formula  space group  theory  result
HgThMoSe6  P1  r2SCAN+rVV10  volumetric mass density 6.77 g/cm^3; energy relative to the most stable decomposition products 63 meV per atom; E_coh 4.20 eV/atom
BiSbF  C2/m  r2SCAN+rVV10  volumetric mass density 7.81 g/cm^3; energy relative to the most stable decomposition products 41 meV per atom; E_coh 3.23 eV/atom; N(EF) 0.09 per eV per atom
MgRu2Te5  P2_1  r2SCAN+rVV10  volumetric mass density 7.36 g/cm^3; energy relative to the most stable decomposition products 57 meV per atom; E_coh 3.98 eV/atom
Mn2Fe5GaN8  I-4m2  r²SCAN  volumetric mass density 5.36 g/cm^3; E_coh 4.68 eV/atom; N(EF) 0.259 per eV per atom
NaSr2AsI2  Pmmn  r²SCAN  volumetric mass density 4.12 g/cm^3; E_coh 3.28 eV/atom
Th3Mo2Os5  R-3m  r²SCAN  volumetric mass density 16.29 g/cm^3; energy relative to the most stable decomposition products 213 meV per atom; E_coh 6.97 eV/atom; N(EF) 1.05 per eV per atom
RhZn3As3  P1  r2SCAN+rVV10  volumetric mass density 6.66 g/cm^3; energy relative to the most stable decomposition products 85 meV per atom; E_coh 3.13 eV/atom; N(EF) 0.10 per eV per atom
Rh3RuO8  Immm  r²SCAN  volumetric mass density 7.17 g/cm^3; energy relative to the most stable decomposition products 0 meV per atom; E_coh 4.81 eV/atom; N(EF) 0.32 per eV per atom
SrNi3B3  C2/m  r²SCAN  volumetric mass density 5.41 g/cm^3; energy relative to the most stable decomposition products 77 meV per atom; E_coh 5.22 eV/atom; N(EF) 0.27 per eV per atom
IrSi2  Fm-3m  r²SCAN  volumetric mass density 9.02 g/cm^3; E_coh 6.02 eV/atom; N(EF) 0.305 per eV per atom
PaMn2Al2  I4/mmm  r²SCAN  volumetric mass density 7.05 g/cm^3; energy relative to the most stable decomposition products 192 meV per atom; E_coh 4.11 eV/atom; N(EF) 1.21 per eV per atom
TiNb4Se8  P6_3/mmc  r2SCAN+rVV10  volumetric mass density 6.51 g/cm^3; energy relative to the most stable decomposition products -18 meV per atom; E_coh 5.25 eV/atom; N(EF) 0.38 per eV per atom